Calculated properties

| Compound | Space group | Theory | Result | measured |
|---|---|---|---|---|
| HfMnSb2Ti4 | No. 140 | r²SCAN | crystallographic density D_x 7.52 g cm⁻³; decomposition energy ΔE_d (compound minus competing phases) 85 meV per atom; cohesive energy 4.56 eV per atom; electronic density of states at the Fermi level N(E_F) 0.90 per eV per atom | - |
| Rb2CuScF6 | Fm-3m | r²SCAN | crystallographic density D_x 4.25 g cm⁻³; cohesive energy 4.62 eV per atom | - |
| YRh3B2 | P6/mmm | r²SCAN | crystallographic density D_x 8.87 g cm⁻³; decomposition energy ΔE_d (compound minus competing phases) -1 meV per atom; cohesive energy 6.24 eV per atom; electronic density of states at the Fermi level N(E_F) 0.36 per eV per atom | - |
| Ba2Be2O6Sn | No. 166 | r²SCAN | crystallographic density D_x 5.81 g cm⁻³; decomposition energy ΔE_d (compound minus competing phases) 45 meV per atom; cohesive energy 5.61 eV per atom | - |
| In4S4Si | No. 114 | PBE | crystallographic density D_x 3.81 g cm⁻³; decomposition energy ΔE_d (compound minus competing phases) 50 meV per atom; cohesive energy 3.32 eV per atom | - |
| B2NdRe2 | No. 70 | PBE | crystallographic density D_x 11.49 g cm⁻³; electronic density of states at the Fermi level N(E_F) 0.59 per eV per atom | - |
| Al3Si2Y2 | No. 12 | r²SCAN | crystallographic density D_x 3.92 g cm⁻³; decomposition energy ΔE_d (compound minus competing phases) -3 meV per atom; cohesive energy 4.63 eV per atom; electronic density of states at the Fermi level N(E_F) 0.27 per eV per atom | - |
| Cl5CsSr2 | No. 123 | r2SCAN+rVV10 | crystallographic density D_x 2.33 g cm⁻³; decomposition energy ΔE_d (compound minus competing phases) 182 meV per atom; cohesive energy 4.03 eV per atom | - |
| Cr3FeO8Zn2 | No. 166 | r2SCAN+U | crystallographic density D_x 5.35 g cm⁻³; decomposition energy ΔE_d (compound minus competing phases) 1 meV per atom | - |
| B2Ir2Th | No. 70 | r²SCAN | crystallographic density D_x 14.03 g cm⁻³; decomposition energy ΔE_d (compound minus competing phases) -4 meV per atom; cohesive energy 7.33 eV per atom; electronic density of states at the Fermi level N(E_F) 0.48 per eV per atom | - |
| TiRuP | P-62m | PBE | crystallographic density D_x 7.20 g cm⁻³; decomposition energy ΔE_d (compound minus competing phases) 13 meV per atom; cohesive energy 6.20 eV per atom; electronic density of states at the Fermi level N(E_F) 0.96 per eV per atom | - |
| CrFeMnS4 | No. 74 | r²SCAN | crystallographic density D_x 3.86 g cm⁻³; decomposition energy ΔE_d (compound minus competing phases) -12 meV per atom; cohesive energy 4.23 eV per atom | - |
| Mn3Ni2O8 | No. 12 | r²SCAN | crystallographic density D_x 5.37 g cm⁻³; decomposition energy ΔE_d (compound minus competing phases) 33 meV per atom; cohesive energy 4.98 eV per atom | - |
| BrCl4Cs2Mn | No. 123 | r2SCAN+U | crystallographic density D_x 3.15 g cm⁻³; decomposition energy ΔE_d (compound minus competing phases) 41 meV per atom | - |
| Fe3MgO6 | No. 146 | r2SCAN+U | crystallographic density D_x 4.78 g cm⁻³; decomposition energy ΔE_d (compound minus competing phases) 65 meV per atom | - |
| AlCa2O5Sc | No. 46 | r²SCAN | crystallographic density D_x 3.38 g cm⁻³; decomposition energy ΔE_d (compound minus competing phases) 40 meV per atom; cohesive energy 6.30 eV per atom | - |
| LiCoGe | Pnma | r²SCAN | crystallographic density D_x 5.59 g cm⁻³; cohesive energy 3.56 eV per atom; electronic density of states at the Fermi level N(E_F) 0.43 per eV per atom | - |
| AgBrHgS | No. 51 | r2SCAN+D4 | crystallographic density D_x 6.58 g cm⁻³; decomposition energy ΔE_d (compound minus competing phases) -19 meV per atom | AgBrHgS (orthorhombic): density 6.59 g/cm³ (X-ray density) |
| MnThI6 | C2/m | r2SCAN+U | crystallographic density D_x 4.39 g cm⁻³; decomposition energy ΔE_d (compound minus competing phases) 46 meV per atom | - |
| Cs4GeO4 | No. 114 | r²SCAN | crystallographic density D_x 4.84 g cm⁻³; cohesive energy 3.69 eV per atom | - |
| BiCl6Cs2Tl | No. 14 | r2SCAN+rVV10 | crystallographic density D_x 4.44 g cm⁻³; decomposition energy ΔE_d (compound minus competing phases) 18 meV per atom; cohesive energy 3.16 eV per atom | - |
| CoF6Pd | No. 148 | r2SCAN+U | crystallographic density D_x 4.80 g cm⁻³; decomposition energy ΔE_d (compound minus competing phases) -23 meV per atom | - |
| Ba2CuF6 | No. 64 | r²SCAN | crystallographic density D_x 5.51 g cm⁻³; decomposition energy ΔE_d (compound minus competing phases) -15 meV per atom; cohesive energy 4.91 eV per atom | - |
| HgP2Th2 | No. 129 | r²SCAN | crystallographic density D_x 9.66 g cm⁻³; cohesive energy 5.11 eV per atom; electronic density of states at the Fermi level N(E_F) 0.51 per eV per atom | - |